First-principles data

compound & case & functional & remark & result \\
\hline
N vacancy near the interface of Al$_{0.5}$Ga$_{0.5}$N strained in-plane to the GaN(0001) lattice & Al$_{0.5}$Ga$_{0.5}$N side of interface 1, which is the Ga-polar (0001) face of GaN, 1.0 Å in, 1 Al + 3 Ga nearest neighbours & HSE06 & one site in one model; this method missed its lab check & Fermi-contact term A$_{iso}$ for Ga-69, atom of highest spin density, q = 0 1218.8 MHz \\
(V_N + 2F) defect near the interface of Si$_{3}$N$_{4}$ on the polar surfaces of Al$_{0.25}$Ga$_{0.75}$N & Al$_{0.25}$Ga$_{0.75}$N side of interface 1 with Si$_{3}$N$_{4}$ (Al$_{0.25}$Ga$_{0.75}$N(0001), metal polarity), distance 1.4 Å & HSE06 & one site in one model; this method missed its lab check & Fermi-contact term A$_{iso}$ for Ga-69, atom of highest spin density, q = 0 1771.3 MHz \\
V_O–F complex near the SiO$_{2}$/polar GaN interface & 1.2 Å deep in a-SiO$_{2}$ on Ga-face GaN (0001), interface 1 & HSE06 & one site in one model; this method missed its lab check & Fermi-contact term A$_{iso}$ for Ga-69, atom of highest spin density, q = 0 3632.3 MHz \\
an N vacancy with added H near the interface of HfO2 on GaN(0001) & 1.5 Å into the GaN from interface 1, the Ga face, (0001), of GaN against HfO2 & HSE06 & one site in one model; this method missed its lab check & Fermi-contact term A$_{iso}$ for Ga-69, atom of highest spin density, q = +1 2306.9 MHz \\
F-decorated As vacancy near the Al$_{2}$O$_{3}$ interface on the Ga-terminated GaAs(001) surface & 1.7 Å into the GaAs from interface 1, its upper cation-terminated (001) face against Al$_{2}$O$_{3}$ & HSE06 & one site in one model; its depth differs with its charge; this method missed its lab check & Fermi-contact term A$_{iso}$ for Ga-69, atom of highest spin density, q = -1 2416.0 MHz \\